Calculated properties

Within PET-MAD-S 1.6 (machine-learned potential), SnAs2Se4 in I-4m2 is found to have a formation energy of -0.03 eV atom⁻¹.